compound & symmetry & case & functional & remark & result \\
\hline
(11$\bar{2}$0) Cd$_{3}$Hg$_{2}$STe$_{4}$ surface & R3m & 4.5 Å film & r2SCAN & - & electron affinity χ 3.50 eV \\
Y$_{3}$TaPt$_{12}$ & P4/mmm & neutral Pt antisite on the Y site (site 2 of 2), 32-atom cell, from the pure elements & vdW-DF3-opt2 & doubtful: it includes the strain energy of another functional's geometry & formation energy 4.58 eV \\
Sc$_{8}$P$_{4}$SeS$_{3}$ & Fmm2 & - & PET-OMAD-S (machine-learned potential) & - & VRH shear modulus G 62.63 GPa; Young's modulus (Voigt–Reuss–Hill average) 155.3 GPa; frequency of the highest optical mode at Γ in the computed cell 374.5 cm⁻¹; mixing enthalpy with respect to Pmmn Sc$_{2}$PSe and Pmmn Sc$_{2}$PS 3.356 meV per atom; Poisson's ratio (Hill) 0.240; longitudinal wave speed c$_{L}$ in a polycrystal 6.926 km s⁻¹ \\
TiGa2F8 & C2/m & (010) surface, 6.9 Å film & HSE06 & - & electron affinity χ 3.82 eV \\
MgLa2Ga2 & - & (100) film, about 8 Å thick (on the ordered crystal's own axes), with Sn for the outermost Ga & HSE06 & - & D(E) averaged from about 0.2 eV below to about 0.2 eV above E$_{F}$ 0.560 states/eV per atom \\
(001) Ti$_{2}$Sn surface & Pnma & 17.1 Å film & r2SCAN & - & D(E) averaged from about 0.2 eV below to about 0.2 eV above E$_{F}$ 1.044 states/eV per atom \\
La$_{2}$GeI$_{2}$ & R$\bar{3}$m & two-dimensional crystal, 1 layer & rev-vdW-DF2 & - & ionization potential 5.01 eV \\
TaO2 & I41/a & (110) surface, 10.2 Å film & r2SCAN & - & mean NN distance 1.966 angstrom; slab thickness between the outermost nuclei 9.441 angstrom; minimum interatomic distance 1.891 angstrom \\
ScRh3Si7 & R-3c & - & vdW-DF3-opt1 & - & D(E) averaged from about 0.4 eV below to about 0.4 eV above E$_{F}$ 0.227 states/eV per atom \\
Au$_{7}$Bi & Fm$\bar{3}$m & neutral Au monovacancy (next to 10 Au and 2 Bi), 32-atom cell & r²SCAN+rVV10 & - & D(E) averaged from about 0.4 eV below to about 0.4 eV above E$_{F}$ 0.325 states/eV per atom \\
Fe13Co2Pt & P4/mmm & - & PBEsol+DMFT & - & largest screened d-shell local moment in the paramagnetic phase 2.180 μB; largest instantaneous d-shell moment m$_{inst}$ 2.554 μB \\
Pd3In & Pm-3m & - & optB88-vdW & - & D(E) averaged from about 0.4 eV below to about 0.4 eV above E$_{F}$ 0.751 states/eV per atom \\
Mn$_{2}$Ni$_{5}$Si & Pbam & Fe on the Mn site, 1 in 8 & PBEsol & - & substitution energy 0.35 eV \\
CdZn3O4 & P21 & neutral O vacancy (site 3 of 4), 32-atom cell, from the pure elements & r²SCAN+rVV10 & - & formation energy 3.12 eV \\
(11$\bar{2}$0) CaIrGaAl surface & R3m & 17.1 Å film & vdW-DF-cx & - & computed VBM–CBM gap 0.00 eV \\
Ba$_{5}$Pt$_{2}$In & Fmmm & Ge on the In site, 1 in 4 & r²SCAN+SOC & doubtful: it includes the strain energy of another functional's geometry & substitution energy -0.26 eV \\
TiMnCu$_{4}$Ga$_{2}$ & P4/mmm & Ta on the Ti site, 1 in 4 & LDA & doubtful: it includes the strain energy of another functional's geometry & substitution energy 1.16 eV \\
Sc$_{3}$Zr$_{5}$N$_{8}$ & R$\bar{3}$m & - & r²SCAN+SOC & - & D(E) averaged from about 0.4 eV below to about 0.4 eV above E$_{F}$ 0.266 states/eV per atom \\
La$_{2}$ZnVO$_{6}$ & R$\bar{3}$ & neutral vanadium antisite on the La site, 30-atom cell & PBEsol & - & D(E) averaged from about 0.4 eV below to about 0.4 eV above E$_{F}$ 0.378 states/eV per atom; spin polarisation near the Fermi level 89.98 %; net spin magnetic moment per cell 5 μB; largest local spin magnetic moment μ$_{spin}$ 1.608 μB \\
WMoS$_{4}$ & Cmm2 & two-dimensional crystal, 4 layers & HSE06+D3(BJ) & - & ionization potential 5.67 eV \\
(101) Ti$_{2}$Cr surface & I4/mmm & 11.6 Å film & PBEsol & - & surface formation energy 2.54 J/m² \\
Y$_{6}$Sb$_{2}$AsTe$_{3}$ & P$\bar{1}$ & neutral Te monovacancy (site 2 of 2), 36-atom cell, from the pure elements & r²SCAN+SOC & doubtful: it includes the strain energy of another functional's geometry & formation energy 4.10 eV \\
(0001) NpI$_{3}$ surface & P6$_{3}$/m & 9.1 Å film & HSE06 & not the ground state & electron affinity χ 3.09 eV \\
NbWSi$_{3}$C$_{5}$ & P3m1 & B on the C site (site 4 of 5), 1 in 20 & r²SCAN+SOC & - & D(E) averaged from about 0.4 eV below to about 0.4 eV above E$_{F}$ 0.273 states/eV per atom \\
Zr4Ti2NbN7 & R-3m & - & HSE06 & - & D(E) averaged from about 0.4 eV below to about 0.4 eV above E$_{F}$ 0.310 states/eV per atom \\
Ba$_{2}$Al$_{3}$ & P$\bar{1}$ & Zn on the Al site (site 1 of 2), 1 in 18 & HSE06 & - & substitution energy 0.11 eV \\
In5AlAs6 & C2 & Sn substituting for Al, 1 in 4 & PET-OMAD-S+D3(BJ) (machine-learned potential) & - & substitution energy 0.66 eV \\
(100) HfZrN$_{2}$ surface & Pmmn & 14.1 Å film & PBEsol & - & surface formation energy 2.81 J/m² \\
NbMoSe$_{3}$Te & P$\bar{3}$m1 & Bi on the Te site, 1 in 6 & r²SCAN+rVV10 & - & a 3.404 angstrom; cell parameter along the c axis 26.89 angstrom; average distance from the dopant site to its 3 nearest neighbors 3.084 angstrom; ΔV/V (per-atom volumes) -0.932 % \\
V$_{8}$GaC$_{4}$ & P$\bar{1}$ & neutral C monovacancy (site 1 of 2), 26-atom cell & LDA & - & D(E) averaged from about 0.4 eV below to about 0.4 eV above E$_{F}$ 0.812 states/eV per atom \\
(100) CsRbCaCl$_{4}$ surface & I4mm & 13.3 Å film & HSE06 & - & ionization potential 6.95 eV \\
PdIn$_{2}$ & C2/m & Ge on the In site (11-fold site), 1 in 24 & r2SCAN & - & D(E) averaged from about 0.4 eV below to about 0.4 eV above E$_{F}$ 0.356 states/eV per atom \\